Within r2SCAN, ordered Ga$_{0.25}$Al$_{0.75}$P (P2$_{1}$, No. 4) is found to have a clamped-ion permittivity ε$_{∞}$ computed with the r2SCAN functional of 7.83.
KAl(CO$_{3}$)$_{2}$ (P$\bar{3}$m1, No. 164) was studied in r2SCAN+rVV10, where its net magnetic moment μ equals 0.00 μB/atom.
W4Co3 (P6/mmm) was studied in r2SCAN, where its crystallographic density D$_{x}$ equals 16.15 g/cm^3, its signed distance to the hull of all other phases (positive above) equals 155 meV per atom, its cohesive energy of the solid equals 6.42 eV/atom and its density of states at the Fermi level equals 0.82 per eV per atom.
Li$_{3}$MgOsO$_{5}$ (C2/c, No. 15) was studied in r2SCAN, where its crystallographic density D$_{x}$ equals 5.82 g/cm^3 and its cohesive energy of the solid equals 4.89 eV/atom.
Mg$_{4}$SnP$_{4}$ (P$\bar{4}$3m, No. 215) was studied in r2SCAN, where its formation enthalpy equals -0.44 eV/atom.
NaGeBr3 (Cc) was studied in r2SCAN+rVV10, where its crystallographic density D$_{x}$ equals 3.95 g/cm^3 and its cohesive energy of the solid equals 2.96 eV/atom.
Within r2SCAN, ScCoC (P4$_{2}$/mmc, No. 131) is found to have a net magnetic moment μ of 0.00 μB/atom.
LaCoNiSi$_{2}$ (I$\bar{4}$m2, No. 119) was studied in r2SCAN, where its mean atomic volume equals 16.3 Å³/atom.